Calculated properties

transition-state theory on rev-vdW-DF2//r2SCAN+rVV10 (no better than guessing on published processes) predicts that the initial uptake of bis(cyclopentadienyl)dihydridomolybdenum after the inhibitor (dimethylamino)trimethylsilane (100 Pa; a layer with a one-molecule gap in each cell wherever it stays) on bare W(110) vs. amorphous Si3N4 (4.3 nm⁻² NH2, 4.3 nm⁻² NH) (precursor pressure of 10 Pa) (remark: this method missed its lab check on sticking probabilities; first steps on ideal surfaces, not a film's selectivity; one patch of a glass that a learned potential made; the slab has a lower form; this approach missed its lab check on selectivity; uptake on W(110) may be too high) has a log10 of the uptake rate ratio of W(110) to Si3N4 at 150 °C of 21.3, a log10 of the uptake rate ratio of W(110) to Si3N4 at 250 °C of 18.3 and a log10 of the uptake rate ratio of W(110) to Si3N4 at 350 °C of 16.2.